Calculated properties

1. Al_Mo point defect in suspended monolayer 2H-MoS₂: r²SCAN+rVV10 (remark: such values missed their lab check) transition level above valence band (+1/0) -0.13 eV, transition level below conduction band (+1/0) 1.90 eV, transition level relative to the vacuum level (+1/0) -6.29 eV, transition level above valence band (0/-1) 1.03 eV, transition level below conduction band (0/-1) 0.73 eV, transition level relative to the vacuum level (0/-1) -5.13 eV